According to PBE0-D4//rev-vdW-DF2, gaseous Hg2I4 in the saturated vapor over solid HgI2 (layered structure, space group P42/nmc, 8 formula units per primitive cell) (remark: the same calculation in rev-vdW-DF2 missed its lab check on differences between like compounds; melting and decomposition are ignored) has a mole fraction in the saturated vapor at a total pressure of 1 Torr of 3.3e-05.
According to rev-vdW-DF2, gaseous InC12H33OSi3 in the saturated vapor over solid In2(C4H11OSi)2(CH2SiMe3)4 (C4H11OSi has SMILES C[Si](C)(C)C[O-], CH2SiMe3 has SMILES C[Si](C)(C)[CH2-]) (molecular crystal, space group P-1, 2 formula units per primitive cell, hypothetical packing copied from the Ga analogue) (remark: this method missed its lab check on differences between like compounds; melting and decomposition are ignored; this method overstates metal-organics' vapor pressures, on average over tenfold; a very soft mode may overstate the entropy and pressure; this functional's sublimation energies depend on the pseudopotentials) has a mole fraction in the saturated vapor at a total pressure of 1 Torr of 0.00041.
According to r²SCAN-D4//rev-vdW-DF2, gaseous CuC9H19N2O in the saturated vapor over solid Cu2(C9H19N2O)2 (C9H19N2O has SMILES CCOC(=NC(C)C)[N-]C(C)C) (molecular crystal, space group P21/c, 2 formula units per primitive cell) (remark: the same calculation in rev-vdW-DF2 missed its lab check on differences between like compounds; melting and decomposition are ignored; this method overstates metal-organics' vapor pressures, on average over tenfold; a very soft mode may overstate the entropy and pressure) has a mole fraction in the saturated vapor at a total pressure of 1 Torr of 3.5e-26.